{"formula": "dimerized Si(100)-(2×1) slab with one Si–OH and one Si–H bond per dimer (all Si–OH on the same side of the row)", "case": "band of the rock of CH3 bonded to Si (mixed with the antisymmetric Si-C stretch of CH3 bonded to Si; the 2nd highest in wavenumber of 3 such; 2 modes per cell) at the reacting site after the step O-H* + SiMe3(NMe2) → O-SiMe3* + HNMe2, in-plane cell area of 1.2 nm²", "xc": "r2SCAN+rVV10", "remark": "the product may have lower forms", "harmonic vibrational frequency (intensity-weighted average) [1/cm]": 755, "harmonic frequency with H replaced by D [1/cm]": 621}